## tetragonal KCuFCl<sub>2</sub> (I4/mcm)
SevenNet-l3i5 (machine-learned potential) results
V/N: 21 Å3/atom

## Nb6WPt (I4/mmm)
PET-OMAD-S (machine-learned potential) results
V/N: 17 Å3/atom

## YSc2Pd4Zn (R-3m)
PBEsol results
V/N: 17 Å3/atom

## tetragonal Mn<sub>5</sub>Si (P4/mmm)
MACE-MPA-0 (machine-learned potential) results
V/N: 11 Å3/atom

## monoclinic MoWPt<sub>4</sub>Ni<sub>3</sub> (Cm)
r2SCAN results
V/N: 14 Å3/atom

## monoclinic Co<sub>2</sub>Ni<sub>5</sub>Pd (Pm)
PBEsol results
V/N: 11 Å3/atom

## monoclinic Ni<sub>2</sub>Cu<sub>3</sub>Al<sub>5</sub> (Cm)
r2SCAN results
V/N: 13 Å3/atom

## tetragonal Hf<sub>5</sub>NbB<sub>4</sub> (P4/m)
PBEsol results
V/N: 14 Å3/atom